DFT-r2SCAN run on Mn₂Ga₅ [P4/mbm, no. 127] (remark: without LO-TO splitting) finished: highest optical phonon frequency at Γ = 260 cm^-1
DFT-r2SCAN run on Sr9As4S15 [R3m] finished: NLO coefficient d_powder = 13.8 pm/V, maximum second-order NLO coefficient d for co-polarized fundamental and SH waves = 28.7 pm/V, Miller's ratio = 0.201 pm/V
r2SCAN+rVV10 run on MnSnSe4 [P2/m] (remark: without LO-TO splitting) finished: highest optical phonon frequency at Γ = 278 cm^-1
r2SCAN+U run on TaVO4 [I41md] finished: shortest Ta–O distance = 1.93 Å, shortest V–O distance = 1.98 Å
HSE06 with spin–orbit coupling run on K₂CdCr₂O₈·2H₂O [P1̄, no. 2], electrons finished: absolute Seebeck coefficient S(T = 300 K) at doping level N = 1e+18 cm⁻³ = -696 uV/K, absolute Seebeck coefficient S(T = 300 K) at doping level N = 1e+19 cm⁻³ = -497 uV/K, absolute Seebeck coefficient S(T = 300 K) at doping level N = 1e+20 cm⁻³ = -301 uV/K, absolute Seebeck coefficient S(T = 300 K) at doping level N = 1e+21 cm⁻³ = -117 uV/K
DFT-r2SCAN run on CaGe(PO₄)₂ [C2/c, no. 15] finished: rms vibrational amplitude of P in the a direction at 298 K = 0.068 Å, root-mean-square displacement of phosphorus atoms along b at 298 K = 0.056 Å, r.m.s. amplitude of thermal vibration of P along the c-axis at T = 298 K = 0.063 Å, rms vibrational amplitude of O in the a direction at 298 K = 0.082 Å, root-mean-square displacement of oxygen atoms along b at 298 K = 0.082 Å, r.m.s. amplitude of thermal vibration of O along the c-axis at T = 298 K = 0.084 Å
r2SCAN+U run on SrLaVO₄ [I4mm, no. 107] (remark: without LO-TO splitting) finished: highest optical phonon frequency at Γ = 632 cm^-1
r2SCAN+rVV10 run on Ba2MgSb2 [Ibam], at 600 K finished: single-grain lattice thermal conductivity κl (a axis, 100 nm grain) = 0.53 W/m·K, b-axis lattice thermal conductivity of a single 100 nm grain = 0.51 W/m·K, κL ∥ c (within one 100 nm grain) = 0.87 W/m·K